First-principles data

(010) Ga₅P₃As₂ surface (Imm2, No. 44), 9.8 Å thin film / hybrid DFT (HSE06) / surface energy 0.7 J/m2
GaSi2P (I-42d) / hybrid DFT (HSE06) / Hill shear modulus 61.87 GPa / VRH Young's modulus 150.3 GPa / single-crystal elastic constant C11 150.7 GPa / single-crystal elastic constant C12 58.28 GPa / single-crystal elastic constant C13 56.84 GPa / single-crystal elastic constant C33 145.5 GPa
Nb₄O₅ (P4₂/nmc, No. 137), Cu incorporated on the Nb sublattice (CuNb), sublattice concentration 1/16 / hybrid DFT (HSE06) / density of states within about 0.4 eV of the Fermi energy 0.173 states/eV per atom
stannite-type copper cadmium tin selenide, Rh incorporated on the Sn sublattice (RhSn), sublattice concentration 1/4 / SevenNet-l3i5 (machine-learned potential) / substitutional energy 1.6 eV
(110) BaSrMgIn surface (F4̄3m, No. 216), 8.8 Å thin film / MACE-MPA-0 (machine-learned potential) / surface energy 0.4 J/m2
(100) Fe₃Co surface (P4/nmm, No. 129), 8.4 Å thin film / hybrid DFT (HSE06) / density of states within about 0.2 eV of the Fermi energy 0.277 states/eV per atom / spin polarisation in the vicinity of the Fermi level -16.28 % / highest spin moment of any atom 3.332 Bohr magnetons
SnGe₃STeSe₂ (Pm, No. 6) / SevenNet-l3i5 (machine-learned potential) / atomic volume 26 Å^3/atom
TlCu₂InCl₆ (R3̄, No. 148), Ti incorporated on the In sublattice (TiIn), sublattice concentration 1/4 / EV93 / calculated widest band gap in the vicinity of the Fermi level 0.725 eV / calculated gap between the highest occupied and lowest unoccupied levels 0.000 eV
AgCl (R3m), (11-20) surface, 10.4 Å film / HSE12 (remark: doubtful: it includes the strain energy of another functional's geometry) / surface energy 0.2 J/m2
calcium squarate (CaC₄O₄) (I4₁/amd, No. 141), (110) surface, 7.3 Å thin film / hybrid DFT (HSE06) / calculated band gap 5.0 eV
Hf5ZrO6 (P-6) / hybrid DFT (HSE06) / formation energy from the elements -2.7 eV/atom
(110) Mn₂FeGa surface (Fm3̄m, No. 225), 4.1 Å thin film / hybrid DFT (HSE06) / net spin moment 2.7 μB/atom